First-principles data

Q: What does GGA-PBEsol give for orthorhombic Ti2TaIr in Ama2?
A: The density of states N(E) averaged over approximately EF ± 0.2 eV is 0.997 states/eV per atom.